DFT results

C12H10Li2O6 (space group C2/c)
functional: r2SCAN+rVV10
remark: without LO-TO splitting
highest phonon wavenumber at q = 0 (without LO–TO splitting): 3565 cm-1

trigonal YScWO$_6$ (space group P$\bar{3}$1c)
functional: r²SCAN
remark: without LO-TO splitting
highest phonon wavenumber at q = 0 (without LO–TO splitting): 811 cm-1